Simulation summary

Formula; Space group; Method; Elastic constant (C44) [GPa]; Elastic constant (C55) [GPa]; Elastic constant (C66) [GPa]
W10Si3B3; Fmm2; DFT-r2SCAN; 162; 114; 184